Formula & Space group & Method & Result \\
\hline
Y3IrAl3Ge2 & P-62m, #189 & r2SCAN & electron occupation of the 4d subshell per yttrium atom 2.1; barycentre of the filled part of the Y 4d band referenced to the Fermi energy -2.87 eV; electron occupation of the 5d subshell per iridium atom 8.1; barycentre of the filled part of the Ir 5d band referenced to the Fermi energy -3.32 eV; electron occupation of the 3p subshell per aluminum atom 2.1; barycentre of the filled part of the Al 3p band referenced to the Fermi energy -3.80 eV \\
Mn2Se3S & Pm & r²SCAN+rVV10 & electron occupation of the 3d subshell per manganese atom 5.3; barycentre of the filled part of the Mn 3d band referenced to the Fermi energy -3.70 eV; electron occupation of the 4p subshell per selenium atom 4.5; barycentre of the filled part of the Se 4p band referenced to the Fermi energy -3.25 eV; electron occupation of the 3p subshell per sulfur atom 4.6; barycentre of the filled part of the S 3p band referenced to the Fermi energy -3.51 eV \\
MgRhZn2 & P4/mmm, #123 & r2SCAN & electron occupation of the 4d subshell per rhodium atom 8.9; barycentre of the filled part of the Rh 4d band referenced to the Fermi energy -2.45 eV; electron occupation of the 3d subshell per zinc atom 10; barycentre of the filled part of the Zn 3d band referenced to the Fermi energy -7.71 eV \\
C11H16Ag4I4N4 & P2/c, #13 & r²SCAN+rVV10 & electron occupation of the 4d subshell per silver atom 9.9; DOS-weighted average of E − E_VBM over occupied Ag 4d states -2.87 eV; electron occupation of the 2p subshell per carbon atom 2.8; DOS-weighted average of E − E_VBM over occupied C 2p states -5.52 eV; electron occupation of the 2p subshell per nitrogen atom 3.4; DOS-weighted average of E − E_VBM over occupied N 2p states -5.17 eV \\
ZrPd9Bi2 & P4/mmm, #123 & r2SCAN & electron occupation of the 4d subshell per zirconium atom 2.7; barycentre of the filled part of the Zr 4d band referenced to the Fermi energy -3.44 eV; electron occupation of the 4d subshell per palladium atom 9.3; barycentre of the filled part of the Pd 4d band referenced to the Fermi energy -3.10 eV; electron occupation of the 6s subshell per bismuth atom 1.7; barycentre of the filled part of the Bi 6s band referenced to the Fermi energy -11.52 eV \\
Cs2LiAs & Cmcm, #63 & r²SCAN+rVV10 & electron occupation of the 5p subshell per cesium atom 5.9; DOS-weighted average of E − E_VBM over occupied Cs 5p states -9.60 eV; electron occupation of the 4s subshell per arsenic atom 1.8; DOS-weighted average of E − E_VBM over occupied As 4s states -8.44 eV; electron occupation of the 4p subshell per arsenic atom 4.8; DOS-weighted average of E − E_VBM over occupied As 4p states -0.43 eV \\
BaSrB2O5 & P2_1/c, #14 & r2SCAN & electron occupation of the 5p subshell per barium atom 5.9; DOS-weighted average of E − E_VBM over occupied Ba 5p states -10.43 eV; electron occupation of the 2p subshell per boron atom 1.1; DOS-weighted average of E − E_VBM over occupied B 2p states -4.00 eV; electron occupation of the 2p subshell per oxygen atom 5.1; DOS-weighted average of E − E_VBM over occupied O 2p states -2.27 eV \\
Rb2IrNb3O12 & R-3m, #166 & r2SCAN & electron occupation of the 2p subshell per oxygen atom 4.8; barycentre of the filled part of the O 2p band referenced to the Fermi energy -2.75 eV \\